DFT results

compound & space group & system & theory & remark & CBM effective mass [m_e] & lab value \\
\hline
Ge$_{2}$Y$_{2}$Te$_{5}$ & P$\bar{3}$m1 & -1% uniaxial strain along [1-100] & GLLB-SC & - & 0.46 & - \\
AuBS2 & I-42d & on the lattice of AgBS2 & DFT-PBE & - & 0.21 & - \\
ScTaO$_{4}$ & Pc & at 3 GPa & vdW-DF-C09 & - & 1.44 & - \\
TeBr2 & P42/mnm & on the lattice of TeI2 & r2SCAN+D3(BJ) & - & 0.51 & - \\
In$_{5}$GaP$_{6}$ & P31m & - & DFT (r2SCAN) & - & 0.09 & - \\
PbMg$_{2}$SeTe$_{2}$ & Imm2 & - & DFT (LDA) & doubtful & 0.29 & - \\
InGa3TeSe3 & P3m1 & +3.6% shear strain between [1-100] and [11-20] & PBE+D3 & doubtful: the gap is so narrow that the bands may be inverted & 0.06 & - \\
AlBN$_{2}$ & Cm & -0.5% biaxial strain in the (001) plane & DFT-PBE & - & 0.76 & - \\
ZrTi$_{3}$O$_{8}$ & P$\bar{4}$m2 & at 8 GPa & DFT-PBE & - & 0.64 & - \\
argutite (GeO$_{2}$) & - & -3% biaxial strain in the (001) plane, other dimensions held & RPBE & - & 0.21 & - \\
Ge2O6SSe & Pm & - & DFT-PBEsol & - & 0.67 & - \\
SnSi$_{4}$Ge$_{5}$ & I$\bar{4}$ & +1% uniaxial strain along [100] & DFT (r2SCAN) & doubtful & 0.26 & - \\
K$_{6}$Si$_{2}$O$_{7}$ & P2$_{1}$/c & +3% biaxial strain in the (100) plane & DFT (r2SCAN) & - & 0.48 & - \\
BaSnTi$_{2}$O$_{6}$ & Pmm2 & - & DFT-PBEsol & doubtful & 0.82 & - \\
MgZn$_{3}$O$_{4}$ & Pmm2 & +1.6% uniaxial strain along [100], other dimensions held & DFT-PBEsol & - & 0.20 & - \\
GeSi$_{2}$O$_{6}$ & C222 & +3% uniaxial strain along [001] & DFT-PBEsol & - & 0.53 & - \\
Mo$_{2}$S$_{3}$Te & - & two-dimensional crystal, -1.5% biaxial strain in its plane & GLLB-SC & - & 0.73 & - \\
Pb$_{2}$HfTiO$_{6}$ & P4/mmm & at 6 GPa & optB86b-vdW & doubtful & 0.74 & - \\
α-PbO2-type SnO2 & Pbcn & at 6 GPa & PW91 & - & 0.18 & SnO2 (rutile, P42/mnm) at ambient pressure: electron mass 0.24 m_e \\
β-Ge3N4 & P63/m & +3.6% uniaxial strain along [1-100] & DFT-PBEsol & - & 0.24 & - \\
HfZr$_{3}$O$_{8}$ & Pmm2 & +1% biaxial strain in the (001) plane & vdW-DF-cx & - & 0.79 & - \\
Cs3YBr6 & Fm-3m & at 6 GPa & DFT (LDA) & - & 0.63 & - \\
trigonal Se & P3121 & +1% uniaxial strain along [11-20] & PBE+D3(BJ) & doubtful: it relaxed to a cell whose proportions differ from the given one's by over 8% & 0.10 & - \\
CuMnO$_{2}$ & P$\bar{1}$ & at 2.5 GPa & DFT-PBEsol & - & 0.86 & - \\
AgYO$_{2}$ & R$\bar{3}$m & - & mBJ & - & 0.45 & - \\
MgZn$_{2}$Se$_{3}$ & Imm2 & - & WC & - & 0.13 & - \\
Al$_{2}$SeS & P$\bar{6}$m2 & - & PBE+D3(BJ) & - & 0.50 & - \\
Ge$_{5}$Si$_{9}$ & C2 & +0.8% biaxial strain in the (001) plane & DFT (r2SCAN) & - & 0.27 & - \\
CdZn$_{3}$S$_{3}$Se & P3m1 & - & DFT-PBEsol & - & 0.14 & - \\
calcite-type AlBO$_{3}$ & - & - & DFT-PBE & - & 0.92 & - \\
YSc$_{4}$InN$_{6}$ & C2/m & - & DFT-PBE & doubtful & 0.32 & - \\
W$_{3}$MoS$_{5}$Se$_{3}$ & Pm & - & rev-vdW-DF2 & doubtful & 0.79 & - \\